First-principles data

Task: estimate the r²SCAN result for Ba2Zr2Al7Te in No. 164.
Answer: volume 26.6 Å³ per atom

Task: estimate the r²SCAN result for CoRuAlSi in No. 129.
Answer: volume 11.8 Å³ per atom

Q: What does r²SCAN give for CsHf2Rh8Sb2 in No. 123?
A: The volume is 19.9 Å³ per atom.

Q: What does r²SCAN give for Gd3SiO5N in No. 36?
A: The volume is 13.6 Å³ per atom.

Q: What does r²SCAN give for Ni11RuP4 in No. 1 (spin polarization neglected)?
A: The volume is 10.9 Å³ per atom.

Q: What does LDA give for LaAg35 in P-6m2?
A: The volume is 16.5 Å³ per atom.

Q: What does r2SCAN+rVV10 give for K4Y5Bi4Se2 in No. 164 (spin polarization neglected)?
A: The volume is 38.1 Å³ per atom.

Task: estimate the r²SCAN result for BaRh3O6 in No. 63.
Answer: volume 14.8 Å³ per atom